DFT results

Task: estimate the HISS result for a dangling bond of Si3≡Si• type near the Si(001)/HfSiO4 interface (0.5 Å into the Si from interface 2, the lower (001) face of Si against HfSiO4, total charge 0, reaction: Si• + H2 → Si-H + H) (remark: one path at one site in one model; the released atom ends up bonded, not free; an end point may not be fully relaxed; more than one step, with one saddle converged; the same calculation in HSE06 missed its lab check).
Answer: forward barrier height 1.08 eV

Task: estimate the r2SCAN ΔSCF on r2SCAN+rVV10 geometries result for a C atom (bonded to 3 H and C; one of 2 alike) of intact adsorbed iPrOH on a-Al2O3 (7.2 F/nm²) (areal coverage of 0.90 per square nanometer) (remark: its lab check passed, but had no case like this; one small patch, and a learned potential made the glass; the surface is metastable, as it has a lower form).
Answer: C 1s core-electron binding energy (CEBE) from the adsorbate-free substrate's vacuum level on a scale anchored to one measured line 291.51 eV

Q: What does rev-vdW-DF2//r2SCAN+rVV10 give for a neutral As atom on Ge's site in Ge(001) surface with a 2×1 surface unit cell and Cl termination (slab model with a 1.28 nm² lateral cell) (remark: r2SCAN+rVV10 missed its lab check)?
A: The segregation energy to the first (top) atomic layer from the 9th (negative = energetically favored) is 0.26 eV, the ΔE_seg (L9 → L2), <0 favourable is -0.27 eV, the third-layer segregation energy between the dimer rows, referenced to the ninth layer, negative if favourable is -0.01 eV, the segregation energy from layer 9 to layer 3 (beneath a dimer row), negative if favorable is -0.21 eV, the segregation energy from the ninth to the fourth atomic layer (between the dimer rows), negative if favourable is -0.10 eV and the layer-9-to-layer-4 segregation energy, beneath-dimer-row position, negative values favour segregation is -0.14 eV.

Task: estimate the HSE06 on r2SCAN+rVV10 geometries result for wurtzite GaN doped with 8.33% Lu on the cation sites (film orientation (0001), -1% biaxial strain, Ga44Lu4N48 simulation cell, one quasi-random structure) (remark: this method missed its lab check).
Answer: calculated electronic band gap (counting any defect levels) 3.36 eV

Q: What does harmonic transition-state theory on optB88-vdW//rev-vdW-DF2 give for the reaction Ti(CH3CH(CH2)CH3)(N(CH3)2)2Cl* → Ti(CH3C(CH2)CH3)(N(CH3)2)2Cl* + H* on Al-terminated Al3Ti(110) (remark: the same calculation in rev-vdW-DF2 missed its lab check on barriers; further bonds break past the saddle)?
A: The log10 k_fwd (s⁻¹) at 200 °C is 3.2, the log10 k_fwd (s⁻¹) at 300 °C is 5.1, the log10 k_fwd (s⁻¹) at 400 °C is 6.4 and the lg(k_rev/s⁻¹) at 300 °C, site-normalised, unit coverages is 7.2.

Task: estimate the vdW-DF2 result for SiH3(NiPr2) precursor or reactant on an unpassivated cubic TaN (100) surface, distorted (0.65 intact molecules per nm²) (remark: the thin slab distorts; the surface is metastable, as it has a lower form; at best metastable, as a reacted form is lower in r2SCAN+rVV10).
Answer: shortest bond length between an Si atom of the adsorbate and an N atom of the surface 1.78 Å

Task: estimate the ωB97X-D3(BJ) result for the pre-reaction complex of the gas-phase protolysis HfF4 + CH3OH → Hf(CH3O)F3 + HF (S = 0).
Answer: S_rel (298 K, 1 bar, separated reactants as zero) -132.3 J/(mol K) and Hirshfeld partial charge summed over the first reactant's atoms -0.26 e

Task: estimate the PBE0-D3(BJ) result for the gas-phase reaction CoCl2(tmeda) + HF → CoFCl(tmeda) + HCl (tmeda: tetramethylethylenediamine).
Answer: modulus of the imaginary harmonic frequency of the transition structure 81 cm^-1, d(F-H) of the breaking bond in the transition state 1.035 Å, d(Co-Cl) of the breaking bond in the transition state 2.978 Å, forming Cl-H bond length in the transition state 1.679 Å and forming Co-F bond length in the transition state 2.022 Å

Q: What does r2SCAN-D4/SMD//B3LYP-D4 with no outer waters give for the aqueous conversion of [Zn(C5H8NO2)(H2O)4]⁺ (octahedral, singlet, ligand bound by 1 amine N and 1 carboxyl O) to [Zn(C5H8NO2)(H2O)3]⁺ (trigonal bipyramidal, singlet, ligand bound by 1 amine N and 1 carboxyl O) (balanced by liquid water; ligand, in any protonation state: L-prolinate) (remark: not checked against measurements)?
A: The standard-state Gibbs free energy change (25 °C) is 4.4 kJ/mol.

Task: estimate the r2SCAN+rVV10 result for a 5-atom Rh cluster on the β-Si3N4(10-10) surface terminated by 4.5 NH2 and 4.5 NH per nm² (most stable cluster geometry obtained, surface reaction not included) (remark: this method missed its lab check; an atom lies within the surface; may include a change of the surface itself).
Answer: average adatom–adatom binding energy per atom of the cluster, isolated-adatom reference (positive = attractive) 1.43 eV and energy required to detach a single atom from the cluster onto the bare surface as an isolated adatom 2.05 eV

Task: estimate the ωB97X-D3(BJ) result for gaseous BH(NH2)2 (name: diaminoborane).
Answer: Hirshfeld partial charge on boron 0.15 e, partial charge (Hirshfeld) of the lone H on central B -0.07 e and Hirshfeld partial charge of each amido group -0.04 e

Q: What does PBE0-D3(BJ)//ωB97X-D3(BJ) give for the formation of the loosely bound complex GaCl2(CO)⁻ and a free Cl atom by DEA to GaCl3(CO) in the gas phase (remark: not checked against measurements)?
A: The thermodynamic threshold (T = 0 K) is 1.30 eV.

Q: What does ωB97M-V//ωB97X-D3(BJ) give for gaseous SO2I2 (name: diiododioxosulfur)?
A: The E_cation(relaxed, weakly bound fragments) − E_cation(neutral geometry) is -2.04 eV and the energy change on structural relaxation of the anion after vertical electron attachment is -1.12 eV.

Task: estimate the transition-state theory on rev-vdW-DF2//r2SCAN+rVV10 result for the reaction SiHCl3(g) → SiCl3* + H* (dissociative adsorption; SiCl3 goes to the Ge atom and H to the Si atom) at neighbouring atoms of two dimers in one row (bare Si and bare Ge) on clean Si(001)-2×1 (2.36 nm² cell) (remark: r2SCAN+rVV10 missed its lab check on barriers; the path was followed in a higher electronic state).
Answer: log10 r (r in s⁻¹ per free site), from the gas phase at 1 Torr and 400 °C 1.0, log10 r (r in s⁻¹ per free site), from the gas phase at 1 Torr and 600 °C 1.1, log10 r (r in s⁻¹ per free site), from the gas phase at 1 Torr and 800 °C 1.2, log10 r (r in s⁻¹ per free site), from the gas phase at 1 Torr and 1000 °C 1.3, base-10 logarithm of the rate constant (s⁻¹) at 400 °C, with the adsorbed state as the initial state 9.2 and base-10 logarithm of the rate constant (s⁻¹) at 600 °C, with the adsorbed state as the initial state 9.8

Q: What does HSE give for complex of one oxygen vacancy and 2 fluorine atoms near the a-Al2O3/a-InGaZnO4 interface (0.2 Å deep in a-InGaZnO4, measured from interface 1) (remark: one site in one model; not checked against measurements)?
A: The total binding energy with respect to 2 isolated F atoms (positive = stable), with the charge state held at +1 is 7.66 eV and the total binding energy with respect to 2 isolated F atoms (positive = stable), with the charge state held at 0 is 8.79 eV.

Q: What does harmonic transition-state theory on RPBE//rev-vdW-DF2 give for *CH2CH → *C2H2 + *H over W(110)?
A: The log10 k_fwd (s⁻¹) at 200 °C is 12.1, the log10 k_fwd (s⁻¹) at 300 °C is 12.2, the log10 k_fwd (s⁻¹) at 400 °C is 12.3 and the lg(k_rev/s⁻¹) at 300 °C, site-normalised, unit coverages is 0.2.